Crystal & System & Functional & Remark & Nearest-neighbour distance from the molecule's Hf to inhibitor O [Å] & Height of the precursor Hf atom above the topmost heavy atom of the undisturbed layer [Å] & net Bader charge of the adsorbed molecule [e] \\
\hline
a-HfO$_{2}$ (6.7 OH/nm²) & trichloro(cyclopentadienyl)hafnium adsorbed on a full inhibitor layer of acetic acid (bound by AcOH + OH* → C2H3O2* + H2O; 6.7 per nm²), 1.19 nm² surface unit cell & r²SCAN+rVV10 & one patch of a glass that a learned potential made & 2.17 & 1.3 & -0.06 \\